DFT results

With r²SCAN, we obtain for La3Y3InGa2Ge3 (space group C2) a min. Ge–1NN distance of 2.635 angstrom and a distance from germanium to the furthest atom in its first coordination sphere of 2.779 angstrom.
With r²SCAN, we obtain for Mg2Ge2PBi3 (space group C2) a min. Ge–1NN distance of 2.365 angstrom and a distance from germanium to the furthest atom in its first coordination sphere of 2.365 angstrom.
Calculations on Cu2HgGeTe2SSe (space group Cm) with r²SCAN yield a min. Ge–1NN distance of 2.289 angstrom and a distance from germanium to the furthest atom in its first coordination sphere of 2.602 angstrom.
Calculations on monoclinic copper germanium sulfide (space group Cc) with r²SCAN yield a min. Ge–1NN distance of 2.211 angstrom and a distance from germanium to the furthest atom in its first coordination sphere of 2.352 angstrom.
With r²SCAN, we obtain for WMoSiGe3 (space group Cm) a min. Ge–1NN distance of 2.609 angstrom and a distance from germanium to the furthest atom in its first coordination sphere of 2.743 angstrom.
With r²SCAN, we obtain for A15 niobium-germanium (space group Pm-3n) (remark: doubtful: the cells may differ in a second way, such as a distortion that only some of them made, so their differences needn't come from the stated change) a min. Ge–1NN distance of 2.877 angstrom.